DFT results

HSE06 hybrid DFT gives monoclinic Br1 Cl4 Ga1 Mn1 in C2/m, No. 12 a magnitude of the largest Mn magnetic moment within atomic spheres of 4.44 μB. HSE06 hybrid DFT predicts that triclinic Br10 Ir1 Tb6 in P-1, No. 2 (remark: 4f levels left out) has a calculated VBM–CBM gap of 0.45 eV. r2SCAN meta-GGA predicts that monoclinic Cd5 Hg1 O6 in C2/m, No. 12 has a g(E_F) of 0.046 per eV per atom. r2SCAN meta-GGA predicts that Sr2RhIrAl4 in Amm2 has a DOS(E_F) (with SOC) of 0.44 per eV per atom. r2SCAN meta-GGA gives triclinic Cu5 Ge1 Pt4 in P-1, No. 2 a worst-axis ρ_0λ of 17.4 ×10⁻¹⁶ Ω m². r2SCAN meta-GGA predicts that tetragonal Pd2 Pt9 Ru1 in P4/mmm, No. 123 has an abs(m_spin) on Ru (SOC) of 1.54 μB. r2SCAN meta-GGA predicts that tetragonal Ni8 Pd1 in I4/mmm, No. 139 has a L* (CIELAB colour) of 88, a CIELAB a* (+ red, − green) of 1, a b* coordinate in CIELAB colour space of 3 and a C* of 3. r2SCAN+rVV10 gives Cs3HF2 in I4/mmm a mean atoms-in-molecules (AIM) charge on Cs of 0.84 e, a mean atoms-in-molecules (AIM) charge on H of -0.75 e and a mean atoms-in-molecules (AIM) charge on F of -0.89 e. r2SCAN meta-GGA gives Rb3Sr2NpO6 in C2/m an abs(m_spin) on Np (SOC) of 1.71 μB and a total spin mag. moment incl. SO coupling of 1.87 μB per formula unit. r2SCAN+rVV10 gives hexagonal Ca3 Cl12 Tl5 in P-62m, No. 189 a hyperbolic window width of 0.00 eV and a mean imaginary dielectric constant ε₂ due to interband transitions at wavelengths of 800 to 2500 nm of 0.84. r2SCAN+U gives monoclinic O7 V3 in P21, No. 4 an average Bader volume of V of 6.5 Å³ and an average Bader volume of O of 12.0 Å³. r2SCAN+rVV10 predicts that the Mössbauer signal from 193Ir nuclei in monoclinic Ir2 Nb1 Te6 in C2/m, No. 12 has a chemical isomer shift of Ir relative to iridium metal of -0.58 mm/s. r2SCAN meta-GGA gives monoclinic Al5 Zn2 in C2/c, No. 15 an interband part of Im ε(ω) at a photon energy of 0.5 eV of 110, an interband part of Im ε(ω) at a photon energy of 0.75 eV of 46, an interband part of Im ε(ω) at a photon energy of 1 eV of 37, an interband part of Im ε(ω) at a photon energy of 1.25 eV of 56, an interband part of Im ε(ω) at a photon energy of 1.5 eV of 71 and an interband part of Im ε(ω) at a photon energy of 2 eV of 30. r2SCAN meta-GGA predicts that orthorhombic In1 Mn1 Se3 Zr1 in Cmcm, No. 63 (remark: metallic, and in good metals electrons carry most of the heat) has a bulk modulus divided by modulus of rigidity of 1.78, a longitudinal sound velocity of 3.17 km s⁻¹, a S-wave velocity V_S of 1.80 km s⁻¹, a Debye-averaged speed of sound of 2.00 km s⁻¹, a Debye temperature T_D of 206 K and a minimum lattice contribution to the thermal conductivity of 0.45 W m-1 K-1. r2SCAN+rVV10 gives monoclinic Sb1 Se3 Tl2 in C2/m, No. 12 an interband part of Im ε(ω) at a photon energy of 3 eV of 24 and an interband part of Im ε(ω) at a photon energy of 5 eV of 4.9. r2SCAN meta-GGA predicts that trigonal As2 Nb1 Ti1 in P-3m1, No. 164 has a worst-axis ρ_0λ of 62.4 ×10⁻¹⁶ Ω m². r2SCAN+rVV10 predicts that tetragonal Ca1 La4 S5 in I4/m, No. 87 has a plasma frequency of 4.29 eV, an RMS Fermi velocity of 6.27 ×10⁵ m/s, an electrical resistivity times electron MFP of 17.9 ×10⁻¹⁶ Ω m², a minimum unscreened plasma frequency of 3.98 eV, a maximum plasma frequency of 4.84 eV and a product of bulk resistivity and mean free path (ρ_0λ) along the optimal axis of 14.3 ×10⁻¹⁶ Ω m². r2SCAN meta-GGA predicts that ScRu5Ga4 in P4/mmm has a Re ε_r at 633 nm wavelength of 1.4 and an ε″(633 nm) of 7.3. r2SCAN meta-GGA gives Ba2RhN2 in I4/mmm a volume-specific absorption cross-section σ_abs/V of a small sphere in H₂O (400–700 nm) of 10 μm²/μm³ and a volume-specific absorption cross-section σ_abs/V of a small sphere in H₂O (700–1350 nm) of 4.0 μm²/μm³. r2SCAN+rVV10 gives monoclinic C12H14Cl2 in P21/c, No. 14 a chlorine electric field gradient (V_zz) of 33.1 ×10²¹ V/m², an EFG asymmetry (Cl) of 0.15, a magnitude of the Cl quadrupole coupling constant of 65.4 MHz and a maximum chlorine nuclear quadrupole resonance (NQR) frequency of 32.8 MHz. r2SCAN meta-GGA predicts that monoclinic P2 Pt5 in C2/c, No. 15 has an interband part of Im ε(ω) at a photon energy of 3 eV of 14 and an interband part of Im ε(ω) at a photon energy of 5 eV of 9.7. r2SCAN meta-GGA predicts that hexagonal Ag1 Ge1 Sr1 in P-6m2, No. 187 has an average Bader volume of Sr of 19.2 Å³, an average Bader volume of Ag of 26.4 Å³ and an average Bader volume of Ge of 29.0 Å³. r2SCAN meta-GGA predicts that MnGaSn in I4/mmm has a magnitude of the Ga quadrupole coupling constant of 10.1 MHz, a maximum gallium nuclear quadrupole resonance (NQR) frequency of 5.04 MHz, a tin electric field gradient (V_zz) of -11.2 ×10²¹ V/m² and an EFG asymmetry (Sn) of 0.00. r2SCAN meta-GGA gives monoclinic Pd8 V1 Zn2 in C2/m, No. 12 a calculated VBM–CBM gap of 0.00 eV.